{"compound": "triclinic MoCrK2N4", "space_group": "P1", "method": "r2SCAN meta-GGA", "average partial charge on potassium by Bader partitioning [e]": 0.83, "average partial charge on chromium by Bader partitioning [e]": 1.74, "average partial charge on molybdenum by Bader partitioning [e]": 2.15, "average partial charge on nitrogen by Bader partitioning [e]": -1.39}
{"compound": "hexagonal Y5Ge3", "space_group": "P63/mcm", "method": "r2SCAN meta-GGA", "average partial charge on yttrium by Bader partitioning [e]": 1.44, "average partial charge on germanium by Bader partitioning [e]": -2.27}
{"compound": "orthorhombic ZnSr3As3", "space_group": "Cmce", "method": "r²SCAN+rVV10", "average partial charge on strontium by Bader partitioning [e]": 1.42, "average partial charge on zinc by Bader partitioning [e]": 0.31, "average partial charge on arsenic by Bader partitioning [e]": -1.52}
{"compound": "monoclinic Cu2Ag2Cl5", "space_group": "P21/m", "method": "r²SCAN+U+rVV10", "average partial charge on silver by Bader partitioning [e]": 0.63, "average partial charge on copper by Bader partitioning [e]": 0.78, "average partial charge on chlorine by Bader partitioning [e]": -0.56}
{"compound": "tetragonal In3ScLa4", "space_group": "I4/mmm", "method": "r2SCAN meta-GGA", "average partial charge on lanthanum by Bader partitioning [e]": 0.87, "average partial charge on scandium by Bader partitioning [e]": 0.47, "average partial charge on indium by Bader partitioning [e]": -1.32}
{"compound": "monoclinic BiTl3I4Br2", "space_group": "C2", "method": "r²SCAN+rVV10", "average partial charge on thallium by Bader partitioning [e]": 0.62, "average partial charge on bismuth by Bader partitioning [e]": 1.30, "average partial charge on iodine by Bader partitioning [e]": -0.49, "average partial charge on bromine by Bader partitioning [e]": -0.60}
{"compound": "monoclinic C7H7CaNO6", "space_group": "C2/c", "method": "r²SCAN+rVV10", "average partial charge on calcium by Bader partitioning [e]": 1.65, "average partial charge on carbon by Bader partitioning [e]": 0.65, "average partial charge on oxygen by Bader partitioning [e]": -1.29, "average partial charge on nitrogen by Bader partitioning [e]": -1.35, "average partial charge on hydrogen by Bader partitioning [e]": 0.41}
{"compound": "Ba2Ag3Te4", "space_group": "Cmce", "method": "r²SCAN+rVV10", "average partial charge on silver by Bader partitioning [e]": 0.10, "average partial charge on barium by Bader partitioning [e]": 1.36, "average partial charge on tellurium by Bader partitioning [e]": -0.76}
{"compound": "cubic TiNa8As4", "space_group": "Fd-3m", "method": "r2SCAN meta-GGA", "average partial charge on sodium by Bader partitioning [e]": 0.80, "average partial charge on titanium by Bader partitioning [e]": 1.40, "average partial charge on arsenic by Bader partitioning [e]": -1.95}
{"compound": "BaMgGa2Sn2", "space_group": "P-3m1", "method": "r2SCAN meta-GGA", "average partial charge on barium by Bader partitioning [e]": 1.24, "average partial charge on magnesium by Bader partitioning [e]": 1.46, "average partial charge on gallium by Bader partitioning [e]": -0.49, "average partial charge on tin by Bader partitioning [e]": -0.86}
{"compound": "triclinic Np2O5Cl4", "space_group": "P-1", "method": "r²SCAN+rVV10", "average partial charge on neptunium by Bader partitioning [e]": 2.86, "average partial charge on oxygen by Bader partitioning [e]": -0.78, "average partial charge on chlorine by Bader partitioning [e]": -0.46}
{"compound": "monoclinic LuIO3F2", "space_group": "C2", "method": "r2SCAN meta-GGA", "average partial charge on lutetium by Bader partitioning [e]": 2.36, "average partial charge on iodine by Bader partitioning [e]": 2.80, "average partial charge on oxygen by Bader partitioning [e]": -1.18, "average partial charge on fluorine by Bader partitioning [e]": -0.81}
{"compound": "orthorhombic GaIn6Ca2", "space_group": "Cmmm", "method": "r2SCAN meta-GGA", "average partial charge on calcium by Bader partitioning [e]": 1.30, "average partial charge on indium by Bader partitioning [e]": -0.43, "average partial charge on gallium by Bader partitioning [e]": 0.00}
{"compound": "Cs2KFeCl6", "space_group": "Fm-3m", "method": "r²SCAN+U+rVV10", "average partial charge on cesium by Bader partitioning [e]": 0.89, "average partial charge on potassium by Bader partitioning [e]": 0.84, "average partial charge on iron by Bader partitioning [e]": 1.72, "average partial charge on chlorine by Bader partitioning [e]": -0.72}
{"compound": "K6FeF12", "space_group": "R-3", "method": "r²SCAN+U", "average partial charge on potassium by Bader partitioning [e]": 0.90, "average partial charge on iron by Bader partitioning [e]": 2.14, "average partial charge on fluorine by Bader partitioning [e]": -0.63}
{"compound": "rhombohedral AlPdCa2", "space_group": "R3m", "method": "r²SCAN+rVV10", "average partial charge on calcium by Bader partitioning [e]": 1.08, "average partial charge on palladium by Bader partitioning [e]": -2.81, "average partial charge on aluminum by Bader partitioning [e]": 0.65}
{"compound": "hexagonal SrAs", "space_group": "P-62m", "method": "r²SCAN+rVV10", "average partial charge on strontium by Bader partitioning [e]": 1.41, "average partial charge on arsenic by Bader partitioning [e]": -1.41}
{"compound": "monoclinic NiLaN3", "space_group": "C2/m", "method": "r2SCAN meta-GGA", "average partial charge on lanthanum by Bader partitioning [e]": 1.84, "average partial charge on nickel by Bader partitioning [e]": 0.48, "average partial charge on nitrogen by Bader partitioning [e]": -0.78}
{"compound": "MgMn5Cr(PO4)6", "space_group": "P1", "method": "r²SCAN+U", "average partial charge on magnesium by Bader partitioning [e]": 1.78, "average partial charge on manganese by Bader partitioning [e]": 1.82, "average partial charge on chromium by Bader partitioning [e]": 2.01, "average partial charge on phosphorus by Bader partitioning [e]": 3.90, "average partial charge on oxygen by Bader partitioning [e]": -1.51}
{"compound": "hexagonal Ga2In3NiY3", "space_group": "P-62m", "method": "r2SCAN meta-GGA", "average partial charge on yttrium by Bader partitioning [e]": 1.58, "average partial charge on nickel by Bader partitioning [e]": -0.93, "average partial charge on indium by Bader partitioning [e]": -0.38, "average partial charge on gallium by Bader partitioning [e]": -1.34}
{"compound": "monoclinic NiAu2(NH3)2(CN)4", "space_group": "C2/c", "method": "r²SCAN+rVV10", "average partial charge on nickel by Bader partitioning [e]": 1.33, "average partial charge on gold by Bader partitioning [e]": 0.32, "average partial charge on carbon by Bader partitioning [e]": 0.89, "average partial charge on nitrogen by Bader partitioning [e]": -1.34, "average partial charge on hydrogen by Bader partitioning [e]": 0.41}
{"compound": "tetragonal InCu2Y3", "space_group": "P4/mmm", "method": "r2SCAN meta-GGA", "average partial charge on yttrium by Bader partitioning [e]": 1.49, "average partial charge on copper by Bader partitioning [e]": -1.56, "average partial charge on indium by Bader partitioning [e]": -1.35}
{"compound": "KCuRhF6", "space_group": "Imma", "method": "r²SCAN+U", "average partial charge on potassium by Bader partitioning [e]": 0.94, "average partial charge on copper by Bader partitioning [e]": 1.47, "average partial charge on rhodium by Bader partitioning [e]": 1.68, "average partial charge on fluorine by Bader partitioning [e]": -0.68}
{"compound": "tetragonal BiMnBaF", "space_group": "P4/nmm", "method": "r²SCAN+rVV10", "average partial charge on barium by Bader partitioning [e]": 1.54, "average partial charge on manganese by Bader partitioning [e]": 0.62, "average partial charge on bismuth by Bader partitioning [e]": -1.29, "average partial charge on fluorine by Bader partitioning [e]": -0.87}